Task: estimate the HSE06 result for O vacancy in the vicinity of the a-Al2O3/a-ZrO2 interface (distance to interface 1 = 0.1 Å, in a-Al2O3, nearest neighbors 1 × Al, 2 × Zr) (remark: one site in one model; this method missed its lab check).
Answer: isotropic part of the 91Zr hyperfine tensor at the atom with the largest spin, charge state -1 7.6 MHz